Zn at the (10-13)[1-210] symmetric tilt grain boundary in hcp Ru, GB solute coverage = 1.5 atoms nm⁻²; r2SCAN (remark: this method missed its lab check); energy change on moving the solute from its most stable bulk Ru site to the most stable segregation site (negative if bound) -0.65 eV